Simulation summary

Calculations on W3S2Se4 [P3m1, no. 156] with GFN1-xTB (tight binding) (remark: doubtful: it relaxed to a cell whose proportions differ from the given one's by over 8%) yield a direction-averaged hole mass mh (harmonic mean) of 0.989 mₑ.
With DFT-r2SCAN, we obtain for CsH [Pm-3m, no. 221] (+1% biaxial strain in the (111) plane) a direction-averaged hole mass mh (harmonic mean) of 0.513 mₑ, an energy difference ΔE with respect to the unstrained lattice of 0.316 meV atom⁻¹ and a mean biaxial stress (tension positive) of 0.220 GPa.
Calculations on LaSrO2Br [I4mm] with DFT-r2SCAN yield a direction-averaged hole mass mh (harmonic mean) of 2.727 mₑ, an isotropic shear modulus μ (Hill approximation) of 12.23 GPa, a polycrystalline Young's modulus (Hill) of 33.18 GPa, an elastic tensor component C11 of 102.4 GPa and an elastic tensor component C12 of 27.16 GPa.
With rev-vdW-DF2, we obtain for HfSSe [P63mc, no. 186] a direction-averaged hole mass mh (harmonic mean) of 0.303 mₑ, an isotropic shear modulus μ (Hill approximation) of 22.14 GPa, a polycrystalline Young's modulus (Hill) of 55.06 GPa, an elastic tensor component C11 of 128.2 GPa and an elastic tensor component C12 of 26.25 GPa.